Calculated properties

crystal; symmetry; case; functional; remark; result; experiment
PbSnCl4; P4/nmm, #129; -; r2SCAN+rVV10; -; "volumetric mass density 4.999 g/cc; mean NN distance 2.763 Å; cell parameter a 5.324 Å; cell parameter along the c axis 10.96 Å; average first-shell bond length around the Cl site 3.203 Å"; -
ScAgTe2; R3m, #160; -; DFT (PBEsol); -; formation energy per atom -0.77 eV per atom; -
WSnS2Se2; -; 2D sheet; DFT (PBEsol); doubtful: it includes the strain energy of another functional's geometry; formation energy per atom -0.27 eV per atom; -
TaWGeSi3; Amm2, #38; -; PW91; -; formation energy per atom -0.23 eV per atom; -
Cs2PbZnBr6; Pmm2; at 3 GPa; HSE06@PBE; -; computed bandgap energy 2.46 eV; -
CrP; F-43m; -; DFT (r2SCAN); -; magnetic moment per atom 1.50 Bohr magnetons per atom; -
CsAlMnO4; Imm2; -; PBE+U; -; V/N 18.7 Å^3/atom; -
Al4P3As; Pmm2; -; vdW-DF-cx; doubtful; direction-averaged hole mass mh (harmonic mean) 0.328 m_0; -
zinc-blende ZnSe; F-43m; +1.2% biaxial strain in the (001) plane; DFT (r2SCAN); -; effective mass of electrons 0.12 m_0; unstrained ZnSe (F-43m): electron mass 0.16 m_e (298 K, density-of-states)
Ba2Mn3As2O2; I-4m2; -3% uniaxial strain along [110]; DFT (PBEsol); -; magnetic moment per atom 0.41 Bohr magnetons per atom; -
ZnTe; F-43m, #216; -; HSE06@PBE; -; computed bandgap energy 1.90 eV; band gap 2.26 eV (298 K)
ordered Hf0.25Ti0.75Si; Pm, #6; -; DFT (PBEsol); -; D(E) averaged from about 0.2 eV below to about 0.2 eV above EF 0.300 states/eV per atom; -
Sr3HfMn2O9; P4mm, #99; -; DFT (r2SCAN); -; magnetic moment per atom 0.00 Bohr magnetons per atom; -
MnCl2; C2/m, #12; -; rev-vdW-DF2; -; V/N 22.2 Å^3/atom; -
Sc3LaB; Pm-3m, #221; -; MACE-MPA-0 (machine-learned potential); without LO-TO splitting; highest-frequency Γ mode without LO–TO splitting 225 cm⁻¹; -
ordered Ba0.5Sr0.5HfO3; P4/mmm, #123; shear strain of +3.6% between the [110] and [001] directions; DFT (r2SCAN); -; "energy relative to the unstrained structure 5.383 meV atom⁻¹; shear stress τ 3.400 GPa"; -
NaCaAsO4; Pnma; +4.5% biaxial strain in the (001) plane; DFT (PBE); -; ⟨σ∥⟩ (tension positive) 4.517 GPa; -
LaZn2AlAs; P4/nmm, #129; -; DFT (PBEsol); -; D(E) averaged from about 0.2 eV below to about 0.2 eV above EF 0.312 states/eV per atom; -
ordered ZnS0.5Se0.5; P3m1, #156; biaxial ε∥ = +1%, (0001) plane; DFT (PBEsol); -; computed bandgap energy 1.45 eV; -
ordered RbCaAs0.5Sb0.5; P4mm, #99; biaxial ε∥ = +0.5%, (001) plane; HSE06@PBE; -; computed bandgap energy 2.11 eV; -
CaLuScTe2Se2; P2/m; -; DFT (PBE); doubtful; effective mass of electrons 0.35 m_0; -
Pb4MnS2Te3; C2/m; +3% biaxial strain in the (001) plane, other dimensions held; DFT (PBE); -; computed bandgap energy 0.29 eV; -
Mn2SbBi; P-6m2, #187; -; DFT (LDA); doubtful: it includes the strain energy of another functional's geometry; formation energy per atom 0.21 eV per atom; -
Ni2PAs; P-6m2; -; BLYP; -; V/N 14.6 Å^3/atom; -